When a (0001) slab of rhombohedral LaNd6BiO12 (space group R-3) is calculated with band alignment in G0W0 (on r²SCAN's bands) (remark: about 0.7 eV more on a face of like energy; 4f levels left out), the IP (G0W0, most stable surface) is 4.09 eV and the EA (G0W0) is -0.47 eV.

We ran HSE06 hybrid DFT on NaPb2NdTi4O12 (space group Pm) (remark: 4f levels left out) and found that its computed bandgap energy is 3.36 eV.

We ran r2SCAN meta-GGA on tetragonal Sm2ScAu3Sb4 (space group I-42d) (remark: 4f levels left out) and found that its computed bandgap energy is 0.66 eV.

We ran r2SCAN meta-GGA on tetragonal ordered Pd5In0.5Ga0.5As (space group P4/mmm) and found that its E_form is -0.52 eV atom⁻¹.